DFT results

| compound | space group | system | functional | remark | static dielectric constant ε_0 |
|---|---|---|---|---|---|
| KIrTe2 | P-3m1 | - | r2SCAN+D3(BJ)-ATM | - | 11.8 |
| CaAl2Se4 | I-4 | - | r2SCAN+D3(BJ) | - | 9.9 |
| BaSr2ZnSi2O8 | P-3m1 | -2.25% biaxial strain in the (11-20) plane, other dimensions held | GGA-PBEsol | - | 19.3 |
| Sr4OSe3 | R-3m | - | r2SCAN meta-GGA | doubtful: differences from other cells or methods may come from unequal k-meshes, smearings or other settings | 22.9 |
| CsKLi2Te2 | P-3m1 | - | GGA-PBEsol | - | 9.3 |
| RbAlSiO4 | I-4 | - | GGA-PBEsol | - | 6.3 |
| Sr2Ag2AsPO8 | Amm2 | - | GGA-PBEsol | - | 10.5 |
| Li2YGaTe4 | I-4 | - | GGA-PBEsol | - | 9.0 |
| Sr2GeO4 | I4/mmm | - | PBEsol+D3(BJ)-ATM | - | 15.8 |
| Mg5ZnSSe2Te3 | Pm | - | GGA-PBEsol | - | 8.5 |
| RaAs2O6 | P-31m | - | GGA-PBEsol | - | 10.9 |
| Mg4STe3 | Cm | +1% biaxial strain in the (001) plane | GGA-PBEsol | - | 8.0 |